Relaxed structures from a DFT study of one Y atom on free-standing monolayer 1H-MoS2 with Nb in place of one Mo

They can include metastable forms and reference structures, such as a clean host or a free molecule. Learned potentials proposed many of the starting structures, and made any amorphous part.

A slab (Mo26NbS54Y), relaxed in r2SCAN+rVV10:
82
Lattice="14.2758 8.2421 0 -14.2758 8.2421 0 0 0 17" pbc="T T F"
S -0.001 1.873 6.012
S -4.764 4.575 6.017
S -1.595 4.595 6.007
S 1.593 4.595 6.007
S 4.762 4.575 6.017
S 7.932 4.578 6.017
S -12.655 7.308 6.017
S -9.511 7.327 6.024
S -6.345 7.323 6.013
S -3.177 7.33 6.008
S -0.001 7.327 6.008
S 3.175 7.33 6.008
S 6.343 7.323 6.013
S 9.509 7.327 6.024
S 12.652 7.308 6.017
S -11.092 10.07 6.021
S -7.93 10.072 6.019
S -4.765 10.07 6.011
S -1.588 10.071 6.01
S 1.586 10.071 6.01
S 4.763 10.07 6.011
S 7.928 10.072 6.019
S 11.09 10.07 6.021
S -3.18 12.811 6.016
S -0.001 12.811 6.016
S 3.178 12.811 6.016
S 6.342 12.82 6.017
Mo -1.617 2.774 7.568
Mo 1.615 2.774 7.568
Mo -6.346 5.494 7.572
Mo -3.179 5.505 7.568
Mo -0.001 5.5 7.566
Mo 3.177 5.505 7.567
Mo 6.344 5.494 7.572
Mo -7.921 8.24 7.576
Mo -4.76 8.241 7.568
Mo -1.589 8.241 7.565
Mo 1.586 8.241 7.565
Mo 4.758 8.241 7.568
Mo 7.919 8.24 7.576
Nb 14.275 8.24 7.575
Mo -11.08 8.253 7.594
Mo 11.078 8.253 7.594
Mo -9.512 10.989 7.579
Mo -6.345 10.987 7.573
Mo -3.18 10.978 7.569
Mo -0.001 10.978 7.572
Mo 3.178 10.978 7.569
Mo 6.343 10.987 7.573
Mo 9.51 10.989 7.58
Mo -4.762 13.732 7.577
Mo -1.592 13.704 7.575
Mo 1.59 13.704 7.575
Mo 4.76 13.732 7.577
S -3.178 1.843 9.144
S 3.175 1.843 9.143
S -4.762 4.585 9.128
S -1.598 4.603 9.127
S 1.596 4.603 9.127
S 4.76 4.585 9.128
S 7.928 4.576 9.131
S -9.493 7.323 9.138
S -6.337 7.323 9.13
S -3.174 7.332 9.124
S -0.001 7.328 9.121
S 3.172 7.332 9.124
S 6.335 7.323 9.13
S 9.491 7.323 9.138
S -7.924 10.073 9.134
S -4.762 10.067 9.128
S -1.59 10.064 9.125
S 1.588 10.064 9.125
S 4.76 10.067 9.128
S 7.922 10.073 9.134
S -3.183 12.797 9.132
S -0.001 12.798 9.136
S 3.181 12.797 9.132
S 6.346 12.818 9.131
S -0.001 1.903 9.175
S -1.639 15.534 9.176
S 1.637 15.535 9.176
Y -0.002 0.086 10.993

A slab (Mo26NbS54Y), relaxed in r2SCAN+rVV10:
82
Lattice="14.2758 8.2421 0 -14.2758 8.2421 0 0 0 17" pbc="T T F"
S 3.173 1.835 6.009
S 0.004 1.874 5.994
S -4.759 4.578 5.999
S -1.585 4.59 6.004
S 1.593 4.59 6.005
S 4.761 4.583 6.006
S -12.658 7.31 5.989
S -9.509 7.323 5.997
S -6.344 7.321 5.994
S -3.172 7.324 5.998
S 0.001 7.331 5.998
S 3.173 7.332 6
S 6.345 7.328 6.013
S 9.51 7.328 6.041
S 12.651 7.309 6.023
S -7.934 10.071 5.999
S -4.763 10.067 5.999
S -1.591 10.072 6.001
S 1.585 10.076 6
S 4.759 10.074 6.003
S 7.92 10.067 6.006
S 11.105 10.062 6.046
S -6.348 12.817 6.008
S -3.183 12.807 6.006
S -0.008 12.821 6.015
S 3.174 12.815 6.001
S 6.344 12.814 6.001
Nb 0.019 0.014 7.576
Mo 4.761 2.748 7.56
Mo -1.575 2.776 7.574
Mo 1.599 2.768 7.569
Mo -9.514 5.492 7.556
Mo -6.346 5.494 7.554
Mo -3.173 5.499 7.559
Mo 0.004 5.507 7.56
Mo 3.175 5.506 7.56
Mo 6.343 5.494 7.567
Mo -11.081 8.241 7.561
Mo -7.925 8.236 7.554
Mo -4.761 8.236 7.553
Mo -1.588 8.242 7.555
Mo 1.586 8.246 7.556
Mo 4.752 8.246 7.562
Mo 11.087 8.232 7.603
Mo 7.914 8.257 7.584
Mo -6.349 10.98 7.559
Mo -3.181 10.975 7.563
Mo -0.003 10.983 7.56
Mo 3.174 10.987 7.558
Mo 6.34 10.988 7.565
Mo 9.491 10.996 7.56
Mo -4.764 13.713 7.569
Mo -1.606 13.702 7.576
Mo 1.594 13.721 7.565
S -7.932 4.583 9.114
S -4.766 4.591 9.116
S -1.582 4.61 9.124
S 1.595 4.599 9.12
S 4.756 4.579 9.118
S -12.637 7.304 9.142
S -9.502 7.322 9.115
S -6.344 7.323 9.111
S -3.174 7.328 9.112
S 0.001 7.336 9.114
S 3.166 7.334 9.117
S 6.322 7.326 9.125
S -11.094 10.074 9.117
S -7.933 10.065 9.114
S -4.767 10.057 9.115
S -1.588 10.064 9.116
S 1.586 10.072 9.114
S 4.751 10.075 9.121
S 7.921 10.087 9.138
S -6.357 12.801 9.123
S -3.187 12.786 9.135
S 0.008 12.804 9.119
S 3.181 12.813 9.117
S -3.175 1.874 9.165
S 0.011 1.883 9.157
S 9.472 7.308 9.158
S -1.575 15.527 9.166
Y 11.096 8.298 11.011

A slab (Mo26NbS54Y), relaxed in r2SCAN+rVV10:
82
Lattice="14.2758 8.2421 0 -14.2758 8.2421 0 0 0 17" pbc="T T F"
S -3.175 1.834 6.192
S -0.002 1.828 6.222
S 3.172 1.834 6.191
S -4.765 4.58 6.16
S -1.589 4.57 6.174
S 1.586 4.57 6.173
S 4.762 4.58 6.16
S 7.944 4.586 6.176
S -9.505 7.32 6.186
S -6.338 7.329 6.159
S -3.173 7.325 6.158
S -0.002 7.32 6.162
S 3.17 7.325 6.158
S 6.335 7.329 6.159
S 9.502 7.32 6.187
S -7.922 10.079 6.166
S -4.746 10.086 6.176
S -1.594 10.074 6.189
S 1.59 10.074 6.189
S 4.743 10.086 6.176
S 7.919 10.079 6.167
S -3.141 12.838 6.249
S 3.137 12.838 6.249
S 6.329 12.828 6.176
S -0.002 12.826 6.3
S -1.611 15.54 6.277
S 1.607 15.54 6.277
Mo -4.773 2.759 7.727
Mo 4.77 2.759 7.726
Mo -6.344 5.499 7.72
Mo -3.179 5.499 7.718
Mo -0.002 5.496 7.725
Mo 3.176 5.499 7.718
Mo 6.341 5.499 7.72
Mo -7.909 8.246 7.725
Mo -4.755 8.242 7.719
Mo -1.592 8.226 7.724
Mo 1.588 8.226 7.724
Mo 4.752 8.242 7.719
Mo 7.906 8.246 7.726
Mo -6.342 10.992 7.729
Mo 6.339 10.993 7.729
Nb -0.002 0.011 7.85
Mo -1.601 2.768 7.759
Mo 1.598 2.768 7.759
Mo -9.503 5.498 7.76
Mo 9.5 5.498 7.76
Mo -11.039 8.268 7.759
Mo 11.035 8.268 7.759
Mo -0.001 10.927 7.764
Mo -3.18 10.978 7.762
Mo 3.177 10.977 7.762
Mo -1.588 13.718 7.854
Mo 1.584 13.718 7.853
S -3.21 1.874 9.303
S 3.207 1.874 9.302
S -7.91 4.576 9.293
S -4.765 4.59 9.277
S -1.597 4.608 9.29
S 1.595 4.608 9.29
S 4.762 4.59 9.277
S 7.906 4.575 9.293
S -9.453 7.337 9.305
S -6.329 7.326 9.278
S -3.179 7.318 9.277
S -0.002 7.315 9.28
S 3.176 7.318 9.277
S 6.326 7.326 9.278
S 9.449 7.337 9.306
S -1.609 10.016 9.306
S 1.606 10.016 9.306
S -7.921 10.08 9.281
S -4.775 10.058 9.294
S 4.772 10.058 9.294
S 7.918 10.08 9.282
S -3.224 12.791 9.345
S 3.221 12.791 9.344
S -0.001 1.928 9.363
S -12.523 7.412 9.462
S 12.52 7.412 9.462
S -0.002 12.608 9.472
Y -0.002 14.622 10.842

A slab (Mo26NbS54Y), relaxed in r2SCAN+rVV10:
82
Lattice="14.2758 8.2421 0 -14.2758 8.2421 0 0 0 17" pbc="T T F"
Y 9.538 9.157 6.163
S 9.5 7.128 7.541
S 7.765 10.165 7.524
S -2.995 1.925 7.551
S -1.581 15.523 7.626
S 0.059 1.889 7.668
S -7.966 4.619 7.687
S -4.752 4.624 7.653
S -1.545 4.64 7.688
S 1.605 4.602 7.713
S 4.745 4.563 7.705
S -12.641 7.307 7.683
S -9.516 7.333 7.717
S -6.349 7.336 7.702
S -3.164 7.346 7.703
S 0.01 7.347 7.718
S 3.154 7.332 7.702
S 6.297 7.296 7.651
S -11.091 10.075 7.722
S -7.939 10.055 7.72
S -4.766 10.051 7.714
S -1.584 10.063 7.718
S 1.573 10.081 7.718
S 4.704 10.086 7.686
S -6.37 12.757 7.692
S -3.169 12.754 7.687
S 0.008 12.808 7.705
S 3.165 12.823 7.711
Mo 7.929 8.24 9.135
Mo 11.076 8.241 9.131
Mo 9.522 10.976 9.136
Nb 0.002 0.007 9.233
Mo -1.539 2.801 9.231
Mo -6.35 5.494 9.234
Mo -3.161 5.506 9.236
Mo 6.342 5.481 9.237
Mo 4.751 8.25 9.234
Mo 6.298 11.016 9.23
Mo -4.769 13.667 9.238
Mo -1.604 13.711 9.232
Mo 1.612 2.774 9.27
Mo -9.526 5.501 9.269
Mo 0.018 5.519 9.271
Mo 3.181 5.51 9.268
Mo -11.088 8.245 9.276
Mo -7.929 8.23 9.277
Mo -4.76 8.23 9.268
Mo -1.583 8.243 9.276
Mo 1.589 8.255 9.276
Mo -9.513 10.987 9.277
Mo -6.353 10.963 9.272
Mo -3.179 10.964 9.27
Mo -0.007 10.99 9.275
Mo 3.161 10.995 9.269
Mo 1.588 13.728 9.265
S -4.754 4.524 10.743
S 6.384 7.349 10.745
S 9.504 7.333 10.696
S 7.945 10.064 10.692
S 11.096 10.065 10.689
S 3.176 1.836 10.833
S 0.001 1.874 10.825
S -7.925 4.576 10.805
S -1.586 4.597 10.81
S 1.602 4.6 10.832
S 4.773 4.591 10.82
S -9.515 7.322 10.837
S -6.34 7.296 10.82
S -3.173 7.308 10.821
S 0.009 7.338 10.837
S 3.193 7.344 10.82
S 12.607 7.329 10.761
S -7.933 10.06 10.837
S -4.764 10.054 10.832
S -1.59 10.07 10.835
S 1.582 10.085 10.834
S 4.762 10.073 10.806
S -6.356 12.812 10.811
S -3.179 12.808 10.809
S -0.02 12.836 10.813
S 3.168 12.822 10.83
S 1.597 15.559 10.837

A slab (Mo26NbS54Y), relaxed in r2SCAN+rVV10:
82
Lattice="14.2758 8.2421 0 -14.2758 8.2421 0 0 0 17" pbc="T T F"
Y 7.928 8.301 5.99
S 0.011 1.876 7.85
S 6.308 7.306 7.842
S 9.537 7.3 7.849
S 7.932 10.111 7.833
S -1.603 15.548 7.843
S -3.16 1.844 7.858
S -7.934 4.588 7.873
S -4.746 4.594 7.871
S -1.581 4.601 7.871
S 1.59 4.593 7.871
S 4.749 4.562 7.871
S -12.65 7.306 7.855
S -9.508 7.321 7.878
S -6.341 7.318 7.88
S -3.171 7.334 7.878
S -0.006 7.337 7.874
S 3.152 7.333 7.865
S -11.104 10.067 7.88
S -7.937 10.055 7.878
S -4.765 10.058 7.876
S -1.591 10.074 7.877
S 1.575 10.082 7.871
S 4.754 10.087 7.855
S -6.356 12.79 7.861
S -3.181 12.796 7.869
S -0.003 12.824 7.877
S 3.175 12.82 7.874
Nb 0.005 0.003 9.428
Mo -4.737 2.757 9.423
Mo -1.585 2.769 9.422
Mo 1.597 2.768 9.43
Mo -6.34 5.488 9.433
Mo -3.166 5.506 9.432
Mo 0.004 5.509 9.431
Mo 3.174 5.505 9.425
Mo 6.342 5.472 9.425
Mo -11.085 8.237 9.436
Mo -7.925 8.23 9.438
Mo -4.759 8.236 9.437
Mo -1.588 8.248 9.435
Mo 7.922 8.231 9.398
Mo 11.098 8.249 9.406
Mo 1.58 8.252 9.428
Mo 4.746 8.257 9.408
Mo -9.519 10.981 9.433
Mo -6.351 10.974 9.43
Mo -3.183 10.978 9.433
Mo -0.007 10.994 9.431
Mo 3.172 10.988 9.424
Mo 6.326 10.997 9.431
Mo -4.776 13.71 9.423
Mo -1.605 13.724 9.424
Mo 1.593 13.724 9.432
Mo 4.762 13.733 9.435
S -3.162 1.828 10.974
S 3.17 1.83 10.988
S 0.002 1.877 11.004
S -7.928 4.576 10.993
S -4.749 4.578 10.989
S -1.581 4.59 10.987
S 1.594 4.596 10.987
S 4.755 4.576 10.984
S -9.509 7.318 10.996
S -6.341 7.314 10.994
S -3.169 7.329 10.994
S 0.002 7.336 10.99
S 3.173 7.338 10.979
S 6.34 7.327 10.956
S 9.503 7.325 10.955
S 12.649 7.312 10.997
S -7.934 10.064 10.992
S -4.767 10.065 10.993
S -1.59 10.078 10.991
S 1.583 10.081 10.985
S 4.752 10.068 10.985
S 7.934 10.061 10.956
S -6.354 12.807 10.989
S -3.189 12.811 10.985
S -0.009 12.827 10.982
S 3.175 12.81 10.989
S 1.618 15.548 11.01

A slab (Mo26NbS54Y), relaxed in r2SCAN+rVV10:
82
Lattice="14.2758 8.2421 0 -14.2758 8.2421 0 0 0 17" pbc="T T F"
Y 7.931 6.409 6.151
S 6.168 7.419 7.522
S 9.677 7.421 7.532
S -6.354 12.622 7.527
S 4.71 4.553 7.645
S 7.933 10.116 7.644
S -3.143 12.79 7.642
S -3.128 1.878 7.683
S 0.016 1.882 7.687
S -7.933 4.588 7.695
S -4.747 4.593 7.695
S -1.578 4.604 7.71
S 1.57 4.593 7.694
S -12.641 7.308 7.692
S -9.511 7.306 7.71
S -6.341 7.302 7.706
S -3.167 7.318 7.71
S -0.015 7.338 7.71
S 3.111 7.348 7.681
S -7.951 10.01 7.683
S -4.749 10.011 7.68
S -11.115 10.057 7.701
S -1.581 10.064 7.695
S 1.57 10.089 7.707
S 4.72 10.117 7.68
S 0.016 12.823 7.698
S 3.172 12.825 7.71
S -1.558 15.564 7.659
Mo 6.345 5.497 9.128
Mo 9.499 5.497 9.127
Mo 7.925 8.225 9.128
Mo -4.747 2.748 9.226
Mo 3.163 5.513 9.227
Mo 4.705 8.275 9.226
Mo 11.133 8.268 9.218
Mo -6.35 10.923 9.228
Mo -9.517 10.978 9.227
Mo -3.186 10.975 9.226
Mo 6.338 10.988 9.227
Mo -1.594 13.731 9.225
Mo -1.575 2.778 9.262
Mo 1.602 2.773 9.26
Mo -6.34 5.48 9.26
Mo -3.168 5.498 9.268
Mo 0.002 5.513 9.269
Mo -11.078 8.236 9.27
Mo -7.927 8.214 9.264
Mo -4.757 8.22 9.263
Mo -1.595 8.247 9.268
Nb -14.255 8.252 9.265
Mo 1.566 8.258 9.263
Mo -0.012 10.998 9.259
Mo 3.162 10.999 9.263
Mo 1.596 13.728 9.269
Mo 4.763 13.725 9.269
S 4.797 4.604 10.736
S 7.923 4.587 10.686
S 6.35 7.317 10.687
S 9.494 7.315 10.689
S 7.934 10.016 10.735
S -3.23 12.839 10.736
S -3.17 1.832 10.793
S 3.19 1.844 10.808
S 0.014 1.883 10.843
S -4.756 4.553 10.811
S -1.58 4.594 10.829
S 1.609 4.604 10.813
S -12.649 7.311 10.849
S -9.503 7.311 10.831
S -6.34 7.305 10.824
S -3.174 7.323 10.829
S -0.007 7.342 10.829
S 3.167 7.334 10.801
S 12.652 7.307 10.816
S -7.937 10.066 10.8
S -4.762 10.067 10.801
S -1.61 10.092 10.81
S 1.572 10.088 10.823
S 4.762 10.075 10.801
S -0.024 12.835 10.807
S 3.174 12.815 10.83
S 6.353 12.791 10.812

A slab (Mo26NbS54Y), relaxed in r2SCAN+rVV10:
82
Lattice="14.2758 8.2421 0 -14.2758 8.2421 0 0 0 17" pbc="T T F"
Y -4.706 13.707 5.998
S 0.006 1.883 7.847
S 7.896 4.558 7.835
S -12.645 7.308 7.85
S 9.501 7.359 7.849
S -3.146 12.789 7.844
S -1.608 15.55 7.83
S 3.172 1.833 7.873
S -3.163 1.85 7.866
S -4.755 4.577 7.873
S -1.585 4.599 7.873
S 1.584 4.598 7.874
S 4.738 4.585 7.871
S -9.507 7.317 7.871
S -6.343 7.311 7.868
S -3.169 7.324 7.874
S -0.001 7.335 7.879
S 3.159 7.339 7.877
S 6.317 7.335 7.862
S -7.943 10.055 7.864
S -4.756 10.057 7.855
S -1.581 10.063 7.875
S 1.584 10.08 7.881
S 4.753 10.079 7.877
S 7.92 10.081 7.872
S 0.018 12.821 7.873
S 3.185 12.814 7.876
S 6.347 12.818 7.875
Nb 0.005 0.006 9.418
Mo 4.758 2.75 9.422
Mo -1.588 2.771 9.425
Mo 1.595 2.77 9.428
Mo -9.509 5.491 9.434
Mo -6.341 5.487 9.431
Mo -3.173 5.499 9.432
Mo -0.001 5.507 9.435
Mo 3.165 5.509 9.433
Mo 6.324 5.507 9.427
Mo 9.501 5.491 9.402
Mo -11.081 8.242 9.428
Mo -7.924 8.231 9.426
Mo -4.762 8.235 9.424
Mo -1.588 8.243 9.436
Mo 4.748 8.248 9.431
Mo 7.902 8.242 9.426
Mo 11.1 8.246 9.403
Mo 1.581 8.251 9.438
Mo -6.344 10.97 9.405
Mo -3.182 10.959 9.433
Mo -0.004 10.994 9.434
Mo 3.175 10.99 9.437
Mo 6.342 10.99 9.433
Mo 9.517 10.985 9.425
Mo -1.579 13.734 9.421
Mo 1.603 13.727 9.43
S 3.176 1.835 10.979
S 0.002 1.873 11.001
S -7.926 4.576 10.992
S -4.756 4.57 10.986
S -1.589 4.59 10.99
S 1.587 4.592 10.991
S 4.752 4.581 10.983
S -12.655 7.314 11.002
S -9.505 7.325 10.989
S -6.341 7.319 10.985
S -3.179 7.328 10.988
S -0.004 7.333 10.995
S 3.166 7.336 10.993
S 6.331 7.327 10.991
S 9.509 7.32 10.956
S 12.654 7.315 10.995
S -7.93 10.071 10.975
S -4.776 10.064 10.985
S -1.588 10.073 10.994
S 1.581 10.083 10.993
S 4.758 10.075 10.993
S 7.93 10.068 10.984
S 11.109 10.069 10.972
S -6.35 12.814 10.956
S -3.19 12.819 10.959
S 0.002 12.829 10.984
S 3.181 12.819 10.993

A slab (Mo26NbS54Y), relaxed in r2SCAN+rVV10:
82
Lattice="14.2758 8.2421 0 -14.2758 8.2421 0 0 0 17" pbc="T T F"
Y 10.938 6.316 6.153
S 12.756 7.365 7.526
S 9.342 7.511 7.526
S -3.101 12.578 7.526
S 3.188 1.841 7.709
S -3.178 1.896 7.662
S 0.022 1.912 7.661
S -7.935 4.59 7.727
S -4.767 4.596 7.716
S -1.584 4.612 7.707
S 1.598 4.602 7.716
S 4.752 4.585 7.703
S 7.948 4.589 7.68
S -12.609 7.306 7.661
S -9.492 7.326 7.716
S -6.345 7.311 7.725
S -3.171 7.313 7.724
S 0.007 7.319 7.727
S 3.158 7.335 7.725
S 6.282 7.347 7.698
S -4.773 10.01 7.698
S -1.564 10.008 7.701
S -7.93 10.066 7.703
S 1.597 10.059 7.716
S 4.747 10.083 7.724
S 7.885 10.127 7.701
S 0.053 12.785 7.662
S 3.202 12.807 7.707
Mo 11.049 8.253 9.143
Mo -1.604 13.686 9.143
Nb 0.025 0.015 9.203
Mo -4.77 2.753 9.248
Mo -1.59 2.772 9.238
Mo 6.341 5.513 9.241
Mo 9.59 5.537 9.187
Mo 7.866 8.283 9.249
Mo -3.171 10.914 9.249
Mo -6.331 10.978 9.241
Mo -0.001 10.977 9.248
Mo 1.605 13.722 9.238
Mo 1.603 2.77 9.259
Mo 4.771 2.755 9.261
Mo -9.514 5.501 9.281
Mo -6.348 5.492 9.287
Mo -3.172 5.494 9.279
Mo 0.006 5.496 9.28
Mo 3.179 5.505 9.276
Mo -11.076 8.246 9.26
Mo -7.92 8.243 9.276
Mo -4.76 8.22 9.28
Mo -1.581 8.221 9.284
Mo 1.582 8.242 9.287
Mo 4.738 8.253 9.28
Mo 3.171 10.991 9.279
Mo 6.329 11.006 9.284
S 7.993 4.616 10.741
S 9.504 7.338 10.726
S 12.624 7.289 10.703
S -3.169 12.805 10.726
S 3.182 1.838 10.815
S -0.004 1.851 10.811
S -7.938 4.587 10.847
S -4.756 4.561 10.83
S -1.587 4.567 10.827
S 1.599 4.58 10.834
S 4.784 4.588 10.817
S -9.51 7.338 10.834
S -6.346 7.322 10.843
S -3.173 7.315 10.844
S 0.003 7.317 10.847
S 3.167 7.329 10.843
S 6.333 7.321 10.818
S 11.105 10.033 10.756
S -7.911 10.092 10.817
S -4.769 10.067 10.818
S -1.583 10.065 10.825
S 1.572 10.086 10.83
S 4.748 10.08 10.844
S 7.925 10.082 10.825
S -0.035 12.844 10.756
S 3.161 12.828 10.827
S 1.6 15.557 10.811

A slab (Mo26NbS54Y), relaxed in r2SCAN+rVV10:
82
Lattice="14.2758 8.2421 0 -14.2758 8.2421 0 0 0 17" pbc="T T F"
Y 12.631 9.17 6.158
S 0.126 1.933 7.538
S 10.886 10.178 7.527
S -1.628 15.378 7.537
S 1.638 15.519 7.637
S -4.83 4.625 7.693
S -1.619 4.636 7.655
S 1.597 4.629 7.694
S 4.737 4.584 7.719
S 7.884 4.559 7.707
S -9.519 7.319 7.71
S -6.382 7.333 7.722
S -3.211 7.346 7.705
S -0.024 7.346 7.706
S 3.148 7.34 7.722
S 6.291 7.32 7.706
S 9.433 7.296 7.655
S -11.081 10.083 7.698
S -7.952 10.071 7.723
S -4.8 10.058 7.721
S -1.619 10.059 7.717
S 1.561 10.062 7.723
S 4.716 10.072 7.723
S 7.837 10.083 7.694
S -3.229 12.757 7.693
S -0.013 12.767 7.696
S 3.16 12.797 7.71
S 6.303 12.825 7.719
Mo -1.636 2.755 9.146
Mo 11.054 8.249 9.147
Mo 1.609 2.791 9.242
Mo -3.212 5.504 9.237
Mo -0.022 5.506 9.24
Mo 9.479 5.478 9.239
Mo -11.111 8.241 9.241
Mo 7.885 8.241 9.238
Nb 14.253 8.235 9.15
Mo 9.431 11.019 9.235
Mo -1.629 13.665 9.239
Mo 1.566 13.714 9.241
Mo 4.743 2.751 9.274
Mo -6.389 5.505 9.275
Mo 3.155 5.512 9.275
Mo 6.317 5.495 9.271
Mo -7.957 8.243 9.282
Mo -4.794 8.236 9.28
Mo -1.618 8.236 9.27
Mo 1.558 8.241 9.28
Mo 4.728 8.245 9.281
Mo -6.375 10.984 9.28
Mo -3.213 10.966 9.273
Mo -0.029 10.971 9.273
Mo 3.141 10.982 9.282
Mo 6.296 10.993 9.276
Mo 4.728 13.735 9.275
S -0.047 1.865 10.723
S 12.621 7.319 10.722
S 11.075 10.069 10.699
S 3.143 1.829 10.809
S -1.62 4.54 10.75
S -4.787 4.582 10.81
S 1.555 4.594 10.814
S 4.736 4.583 10.834
S 7.912 4.586 10.824
S -9.556 7.33 10.826
S -6.378 7.325 10.842
S -3.201 7.306 10.823
S -0.034 7.309 10.823
S 3.147 7.331 10.841
S 6.33 7.331 10.824
S 9.515 7.345 10.751
S -7.959 10.076 10.84
S -4.792 10.063 10.84
S -1.619 10.061 10.832
S 1.552 10.068 10.84
S 4.725 10.074 10.842
S 7.896 10.067 10.81
S -3.217 12.811 10.812
S -0.031 12.818 10.807
S 3.132 12.823 10.826
S 6.307 12.823 10.837
S 1.551 15.569 10.778
